DFT results

| Compound | Case | Theory | Remark | KE(defect Si)/KE(mode) | Fractional contribution to the mode's kinetic energy from the larger contributor of 2 oxygen atoms 1.64 Å from the defect's silicon | Fractional contribution to the kinetic energy of the mode from one oxygen atom located 1.58 Å from the defect silicon | Mode kinetic energy fraction on the larger contributor of 2 nearby Ge atoms | Fractional contribution to the mode's kinetic energy from the smaller contributor of 2 oxygen atoms 1.64 Å from the defect's silicon | Fractional contribution to the kinetic energy of the mode from one oxygen atom located 1.65 Å from the defect silicon |
|---|---|---|---|---|---|---|---|---|---|
| hexagonal GeO2 | Y_{Ge}–Si_{Ge} complex, charge -1, C1 symmetry, local vibrational mode: the 4th highest of 7, in a phonon gap | DFT (r2SCAN) | the structure may be metastable in r2SCAN; may lie within the host's longitudinal optical band | 0.28 | 0.22 | 0.15 | 0.12 | 0.04 | 0.03 |